Simulation summary

With HSEsol, we obtain for Au2 Co1 Sn1 (F-43m, cubic) a magnetic moment of 0.46 μB/atom.